Computed values

formula; space group; functional; remark; result
AgH₄C₂N₃Se₂; P2₁/c; rVV10; -; "calculated density 3.361 g cm⁻³; average nearest-neighbor distance ⟨d_NN⟩ 1.349 Å; a 4.422 Å; b-axis lattice constant 17.21 Å; length of lattice vector c 9.332 Å; lattice parameter β (conventional cell) 110.8 degrees"
carbon diselenide; Pbcn; HSE06+D3; -; "calculated density 2.767 g cm⁻³; average nearest-neighbor distance ⟨d_NN⟩ 1.687 Å; a 6.337 Å; b-axis lattice constant 8.258 Å; length of lattice vector c 7.797 Å; average distance from the Se site to its first coordination shell 1.687 Å"
SrFe₂O₆; P6₃/mcm; DFT-r2SCAN; not the ground state; "calculated density 4.395 g cm⁻³; average nearest-neighbor distance ⟨d_NN⟩ 1.915 Å; a 4.875 Å; length of lattice vector c 10.84 Å; mean Fe-site bond distance (CN = 6) 1.841 Å"
Ca₃Sc₂ZrO₉; P3̄m1; DFT-r2SCAN; -; "calculated density 3.579 g cm⁻³; average nearest-neighbor distance ⟨d_NN⟩ 2.151 Å; a 5.753 Å; length of lattice vector c 7.209 Å; mean Ca-site bond distance (CN = 12) 2.885 Å"
MgHg₂Pb₂Se₅; I4̄m2; DFT-HSE06; -; "calculated density 6.293 g cm⁻³; average nearest-neighbor distance ⟨d_NN⟩ 2.739 Å; a 4.459 Å; length of lattice vector c 32.77 Å; mean Pb-site bond distance (CN = 4) 2.942 Å"
MoW₆Al; P4/mmm; DFT-r2SCAN; -; "calculated density 16.15 g cm⁻³; average nearest-neighbor distance ⟨d_NN⟩ 2.727 Å; a 4.443 Å; length of lattice vector c 6.388 Å; mean Mo-site bond distance (CN = 8) 2.718 Å"
Cr₇Ni; Im3̄m; DFT-PBEsol; doubtful; "calculated density 7.832 g cm⁻³; average nearest-neighbor distance ⟨d_NN⟩ 2.441 Å; a 5.638 Å; mean Cr-site bond distance (CN = 8) 2.441 Å"
HgMg₃S₃Te; P3m1; DFT-r2SCAN; -; "calculated density 3.971 g cm⁻³; average nearest-neighbor distance ⟨d_NN⟩ 2.511 Å; a 4.199 Å; length of lattice vector c 13.62 Å; mean Mg-site bond distance (CN = 4) 2.570 Å"
Lu6Ga2N; Fm-3m; DFT-r2SCAN; -; "calculated density 10.26 g cm⁻³; average nearest-neighbor distance ⟨d_NN⟩ 2.495 Å; a 9.200 Å; average distance from the Lu site to its first coordination shell 2.279 Å"
Mn4PdAl5; P4/mmm; DFT-PBEsol; -; "calculated density 5.910 g cm⁻³; average nearest-neighbor distance ⟨d_NN⟩ 2.575 Å; a 2.774 Å; length of lattice vector c 16.84 Å; average distance from the Mn site to its first coordination shell 2.674 Å"
TiNiCl₆; P3̄1m; r²SCAN+rVV10; -; "calculated density 2.877 g cm⁻³; average nearest-neighbor distance ⟨d_NN⟩ 2.349 Å; a 6.073 Å; length of lattice vector c 5.769 Å; mean Ti-site bond distance (CN = 6) 2.345 Å"
CdGa₂S₂Se₂; P1; DFT-HSE06; -; "calculated density 4.542 g cm⁻³; average nearest-neighbor distance ⟨d_NN⟩ 2.366 Å; a 5.711 Å; b-axis lattice constant 5.743 Å; length of lattice vector c 6.591 Å; mean Cd-site bond distance (CN = 4) 2.604 Å"